First-principles data

r2SCAN gives tetragonal CsAgCl2 in #127 a formation energy of -1.44 eV/atom.